| crystal | space group | system | functional | remark | isotropic ²⁷Al hyperfine coupling a [MHz] | axial ²⁷Al hyperfine coupling b (A∥ = a + 2b) [MHz] |
|---|---|---|---|---|---|---|
| 2H-AlN | - | nitrogen–germanium complex (N(i)–Ge(Al)), charge +1, spin 1/2, about Cs symmetry, nucleus: Al with 4 N at 1.86 to 1.88 Å, 1.88 Å from the atom with the most spin | PBEsol on HSE06 geometries | the isotropic part lacks core polarization | -13.1 | -0.51 |
| alpha-Al2O3 | R-3c | C on O's site next to C on O's site, charge +1, spin 1/2, about C1 symmetry, nucleus: Al with 5 O at 1.84 to 2.02 Å and 1 C at 2.10 Å, 3.0 Å from the atom with the most spin | PBEsol on HSE06 geometries | the isotropic part lacks core polarization | 167 | 10.7 |